Calculated properties

| compound | space group | theory | formation energy [eV per atom] |
|---|---|---|---|
| Fe₄Ni₂Pt | P4/mmm | r²SCAN | -0.16 |